Calculated properties

Compound  Space group  Case  Theory  Result
AlZr$_{5}$C$_{6}$  C2/m, #12  -  PET-MAD-S 1.6 (machine-learned potential)  average volume per atom 13 Å^3/atom
Pd5Si2  C2/c  at 2 GPa  r2SCAN  density of states N(E) averaged over approximately E$_{F}$ ± 0.4 eV 0.305 states/eV per atom
MoSn$_{3}$S$_{5}$Se$_{3}$  Cm, #8  -  PBEsol+DMFT  calculated bandgap 0.0 eV
RbNaPo  P4/nmm, #129  -  PBEsol  frequency of the lowest Γ-point optical mode (negative values denote imaginary frequencies) 40.01 cm-1; absorption edge at α = 10 μm⁻¹ 2.532 eV; reflectance R at λ = 589 nm 21.26 %; refractive index n (λ = 589 nm) 2.670; extinction coefficient at 589 nm 0.306; refractive index n (λ = 193 nm) 0.882
TiMnO$_{4}$  P2$_{1}$/c, #14  -2% biaxial strain in the (001) plane  SevenNet-0 (machine-learned potential)  strain energy per atom 7.307 meV per atom; average of the two in-plane principal stresses (tension taken as positive) -5.876 GPa
Fr$_{4}$K$_{2}$ICl$_{5}$  P$\bar{3}$m1, #164  at 6 GPa  PBEsol  average volume per atom 32 Å^3/atom
trigonal SrTiP2O8  #164  -  r2SCAN  calculated direct band gap 2.798 eV
CoPdSi$_{2}$  P4mm, #99  -  r2SCAN  D$_{calc}$ 7.308 g/cc; average distance from each atom to its closest neighbor 2.333 Å; unit cell dimension a 3.168 Å; cell length c 5.016 Å; average distance from the Co site to its 10 nearest neighbors 2.581 Å